First-principles data

PBE0-D3(BJ) gives the gas-phase reaction HMe-amd → CH3NCCH2 + CH3NH2 (HMe-amd: N,N'-dimethylacetamidine) (remark: the same calculation in ωB97M-V missed its lab check on main-group barriers) an enthalpy of activation at 298 K for a single step of 304.0 kJ mol⁻¹ and a single-step activation entropy at 298 K and 1 bar of -13 J/(mol K).

PBE0-D3(BJ) gives the gas-phase reaction SiMe3(NiPr2) → SiHMe3 + iPrN=CMe2 (remark: not checked against measurements) a ΔH‡ (298 K), one step of 313.8 kJ mol⁻¹ and a single-step entropy of activation, ΔS‡, at 298 K and 1 bar of -12 J/(mol K).

PBE0-D3(BJ)//ωB97X-D3(BJ) predicts that the gas-phase reaction MoO2Br2 + Si(OH)2(OSiH3)2 → MoO2(OSi(OH)(OSiH3)2)Br + HBr (second reactant: a molecular model of a geminal silanol; surface modeled: silica) (remark: not checked against measurements; another of the model's groups binds in the highest saddle, which may lie too low) has a Δ‡H at 298 K (singlet PES, referenced to separated reactants) of 25.7 kJ mol⁻¹.

r2SCAN-D4//ωB97X-D3(BJ) gives RhCl(PF3)2 + HCl → RhHCl2(PF3)2 (gas phase, oxidative addition) (remark: the same calculation in ωB97M-V missed its lab check on activation energies) a Δ‡H at 298 K (singlet PES, referenced to separated reactants) of -39.1 kJ mol⁻¹.